Simulation summary

α-cristobalite SiO2(101) surface with 4.9 single silanol groups/nm², reaction O-AlH2(NMe3)* + H2O → O-AlH(OH)(NMe3)* + H2 (co-reactant's ligand exchange; following O-H* + AlH3(NMe3) → O-AlH2(NMe3)* + H2; the grafted Al is bonded to one O of the surface), periodic cell with a 1.63 nm² cross section | HSE06-D3(BJ)//r2SCAN+rVV10 (remark: r2SCAN+rVV10 missed its lab check on barriers; a higher saddle may lie on the way) | activation energy E_a measured from the adsorbed state 0.63 eV | ΔE‡ relative to separated reactants -0.13 eV | back-reaction barrier from the surface-bound products 1.35 eV
Ge(111) covered by 1 ML H (one per top Ge atom), etch step Br2(g) → Br (on a further Ge and a further Ge) + Br (on a further H), with the surface's Ge-Ge and Ge-H parted, which frees HBr (the first reaction of Br2 near the Ge-Ge back bond of (*Ge)GeBr3; once the site has reacted with 2 HBr), lateral cell area of 1.25 nm² | RPBE//r2SCAN+rVV10 (remark: r2SCAN+rVV10 missed its lab check on barriers; a lower path may exist; another bond may react more easily; the saddle may be that of another motion) | E_a from the adsorbed state 1.13 eV | energy of the transition state relative to the isolated reactants 1.25 eV | reverse reaction barrier 0.42 eV | max_(i<j) (E_j − E_i) along the reaction path 1.25 eV